Simulation summary

ZrTiSSe3 (Pm, #6)
functional: hybrid DFT (HSE06)
calculated band gap: 0.47 eV

n-butane (C4H10)
functional: r2SCAN+D3(BJ)
calculated band gap: 7.58 eV

W2Mo2Se3Te5 (Cm, #8)
functional: DFT (LDA)
calculated band gap: 0.75 eV

Pd7Al3 (C2/m), -2.4% biaxial strain in the (010) plane
functional: DFT (PBEsol)
calculated band gap: 0.00 eV

ordered AlAs0.375Sb0.625 (R3m, #160), R3m ordering, 25% unlike pairs
functional: hybrid DFT (HSE06)
calculated band gap: 1.27 eV

V3Pd2Pt (P4/mmm, #123)
functional: GW (G0W0 from PBE)
calculated band gap: 0.00 eV

WMo2VSe8 (P3m1, #156)
functional: rVV10
calculated band gap: 0.00 eV

InTeF (P-1, #2)
functional: DD-RSH-CAM
calculated band gap: 1.78 eV

thiourea (thiocarbamide) (Pnma, #62), under an applied pressure of 4 GPa
functional: HSE06+D3
calculated band gap: 4.21 eV

MnAu2Al (Pmmm, #47)
functional: HISS
calculated band gap: 0.00 eV

BeNa2GeO4 (I-4, #82)
functional: r2SCAN0
calculated band gap: 7.07 eV

V3Mo13 (Amm2)
functional: DFT (r2SCAN)
calculated band gap: 0.00 eV